Formula  Symmetry  System  Theory  Remark  A<sub>iso</sub>(⁶⁹Ga) [MHz]  Dipolar hyperfine coupling T(⁶⁹Ga) (A∥ = A<sub>iso</sub> + 2T) [MHz]
GaN  -  antisite Ga on the N sublattice, charge -1, spin 1/2, about Cs symmetry, nucleus: Ga with 4 Ga at 2.20 to 2.26 Å, part of the defect and with the most spin  r2SCAN on HSE06 geometries  the isotropic part lacks core polarization; in a test radical the isotropic part was over 25% off the all-electron value  -63.1  138
beta-Ga2O3  C2/m  interstitial N, charge 0, spin 1/2, about C1 symmetry, nucleus: Ga with 3 O at 1.82 to 1.84 Å and 1 N at 1.89 Å, 1.89 Å from the atom with the most spin  DD-PBE0 on HSE06 geometries  the isotropic part lacks core polarization  -72.5  5.23